Simulation summary

Ga2Be15Nb2 (R-3m); r²SCAN; ΔHf: -0.1 eV/atom
AlZr2Si (P21/m), no spin; r²SCAN; ΔHf: -0.8 eV/atom
AgK3Te5 (Amm2); r2SCAN+rVV10; ΔHf: -0.6 eV/atom
Fe8Ga3Al (Imm2); r²SCAN; ΔHf: -0.1 eV/atom
AlTaO4 (aluminum tantalate) (P21/c); r²SCAN; ΔHf: -3.1 eV/atom
LiMnTe2O6 (P21/c); PBE; ΔHf: -1.3 eV/atom
pyrite iron disulfide (Pa-3); r²SCAN; ΔHf: -0.5 eV/atom; vs expt.: formation enthalpy = -178.2 kJ/mol (pyrite, 298 K)
orthorhombic gadolinium chromite; PBE+U; ΔHf: -3.1 eV/atom